Al3Pd12Ni (P4/mmm) was studied in r2SCAN meta-GGA, where its ΔHf equals -0.44 eV/atom.
Within r2SCAN meta-GGA, In4Rh2CaBa (Amm2) is found to have an absorptive part of the interband relative permittivity at 0.5 eV of 47, an absorptive part of the interband relative permittivity at 0.75 eV of 32, an absorptive part of the interband relative permittivity at 1 eV of 28, an absorptive part of the interband relative permittivity at 1.25 eV of 26, an absorptive part of the interband relative permittivity at 1.5 eV of 21 and an absorptive part of the interband relative permittivity at 2 eV of 13.
Within r2SCAN meta-GGA, AlCoFe2C (P4/mmm) is found to have an average Bader volume of Fe of 12.2 Å3, an average Bader volume of Co of 12.4 Å3, an average Bader volume of Al of 8.8 Å3 and an average Bader volume of C of 8.4 Å3.
Within r2SCAN+rVV10 shifted to the HSE06 gap, Ca6As2PN (P21/c) is found to have a calculated offset of the absorption onset above the band gap of 0.16 eV, a direct absorption onset at α = 10 μm⁻¹ of 2.46 eV, a direct absorption coefficient at 589 nm of 1.4 per μm and a theoretical maximum power conversion efficiency of a 0.5 μm thick solar cell from direct absorption of 20.7 %.
Within r2SCAN meta-GGA, Zn9Ni6YCa2 (P6/mmm) is found to have an electric field gradient Vzz at Ni of 3.09 ×10²¹ V/m², an electric field gradient asymmetry η at the nickel nucleus of 0.14, an absolute value of eQV_zz/h at the nickel nucleus of 12.1 MHz and a highest Ni NQR frequency of 6.07 MHz.
GaCo8Hf3 (R3m) was studied in r2SCAN meta-GGA, where its single-crystal elastic constant C11 equals 270 GPa, its single-crystal elastic constant C12 equals 144 GPa, its single-crystal elastic constant C13 equals 119 GPa, its single-crystal elastic constant C33 equals 293 GPa, its single-crystal elastic constant C44 equals 48.0 GPa and its single-crystal elastic constant C14 equals -19.9 GPa.
Sn3Ti5S (P63/mcm) was studied in r2SCAN meta-GGA, where its L* equals 74, its CIE 1976 a* coordinate equals 3, its CIE 1976 b* coordinate equals 1 and its metric chroma C*ab equals 3.
Cs6U5O28As4 (P-1) was studied in r2SCAN meta-GGA, where its shear modulus G equals 16.8 GPa, its elastic modulus (E) equals 43.6 GPa, its ν equals 0.30, its theoretical density equals 5.56 g/cm³, its bulk modulus of elasticity equals 29.8 GPa and its universal anisotropy equals 4.2.
Within r2SCAN meta-GGA, LiAlGe (F-43m) is found to have a band gap pressure coefficient of -19.3 meV/GPa, a calculated dE_g/d ln V of 1.21 eV, a calculated change in the smallest direct energy gap per unit volumetric strain of -8.31 eV and a bulk modulus of elasticity of 62.4 GPa.
Within r2SCAN meta-GGA, Sr2Zn3Sn5 (Ibam) is found to have a plasma frequency ωp of 4.58 eV, an RMS Fermi velocity of 8.84 ×10⁵ m/s, a λ × ρ0 of 22.2 ×10⁻¹⁶ Ω m², a plasma frequency along the direction where it is lowest of 2.11 eV, a maximum plasma frequency of 5.42 eV and a ρλ product along the best axis of 16.2 ×10⁻¹⁶ Ω m².
Within r2SCAN meta-GGA, AlPtIrMn (I-4m2) is found to have a L* of 81, a CIE 1976 a* coordinate of -1, a CIE 1976 b* coordinate of -1 and a metric chroma C*ab of 1.
Within r2SCAN meta-GGA, CrMoNb6 (I4/mmm) is found to have a ΔHf of 0.03 eV/atom.
Within r2SCAN meta-GGA, Sc4Pd2PtAg (R-3m) is found to have a ΔHf of -0.86 eV/atom.
C28H40NiO2P2 (P-1) was studied in r2SCAN+rVV10, where its electric field gradient Vzz at O equals 12.7 ×10²¹ V/m², its electric field gradient asymmetry η at the oxygen nucleus equals 0.24, its absolute value of eQV_zz/h at the oxygen nucleus equals 7.85 MHz and its highest O NQR frequency equals 2.33 MHz.
Within r2SCAN meta-GGA, FeCo8 (I4/mmm) is found to have a Js of 2.07 T and a spin polarization at the Fermi level of -60 %.
Cu2Tl2GeTe4 (Fmm2) was studied in r2SCAN+rVV10, where its abs. cross section per particle volume (small sphere in water, 400–700 nm) equals 8.8 μm²/μm³ and its abs. cross section per particle volume (small sphere in water, 700–1350 nm) equals 3.1 μm²/μm³.